Simulation summary

compound	system	functional	remark	result
NH2/NH-terminated β-Si3N4(0001) (6.0 and 6.0 nm⁻², respectively)	reaction N-H* + YCp3 → N-Y(C5H5)2* + CpH (first ligand exchange), 1.50 nm² supercell	r2SCAN+rVV10	-	highest occupied level of the slab (before the step, relative to vacuum) -4.24 eV; lowest unoccupied level of the slab (before the step, relative to vacuum) -0.54 eV; change in the cell's outward dipole (at the transition state, from the surface before the step) -0.13 e Å; Hirshfeld charge of the reacting N atom (at the transition state) -0.38 e
H:Si(001)-2×1	reaction GeCl4(g) + H* → GeCl3* + HCl(g) (exchange with a surface group; the two bonds swap partners) at a surface Ge atom next to Ge, 2.36 nm² supercell	r2SCAN+rVV10	its k-points omit Γ, so the gap may be too wide	highest occupied level of the slab (before the step, relative to vacuum) -5.38 eV; lowest unoccupied level of the slab (before the step, relative to vacuum) -3.39 eV; highest occupied level of the slab (after the step, with any gaseous product gone, relative to vacuum) -5.71 eV; lowest unoccupied level of the slab (after the step, with any gaseous product gone, relative to vacuum) -3.72 eV
(101) surface of α-cristobalite SiO2 with 4.9 Q³ silanols per nm²	reaction O-ZrI3* + NH3 → O-ZrI2(NH2)* + HI (co-reactant's ligand exchange; following O-H* + ZrI4 → O-ZrI3* + HI; the grafted Zr is bonded to one O and one OH of the surface), 1.63 nm² supercell	r2SCAN+rVV10	-	highest occupied level of the slab (before the step, relative to vacuum) -6.88 eV; lowest unoccupied level of the slab (before the step, relative to vacuum) -3.87 eV; change in the cell's outward dipole (at the transition state, from the surface before the step) 0.01 e Å
Si(100)-2×1 surface with one OH and one H per dimer and all OH groups aligned on one side of the row	reaction O-H* + O-SiH(NMe2)2* → (O)2SiH(NMe2)* + HNMe2 (later ligand exchange; following O-H* + SiH(NMe2)3 → O-SiH(NMe2)2* + HNMe2; the grafted Si is bonded to one O of the surface), 1.18 nm² supercell	r2SCAN+rVV10	its k-points omit Γ, so the gap may be too wide; may be largely strain	highest occupied level of the slab (after the step, with any gaseous product gone, relative to vacuum) -4.83 eV; lowest unoccupied level of the slab (after the step, with any gaseous product gone, relative to vacuum) -3.28 eV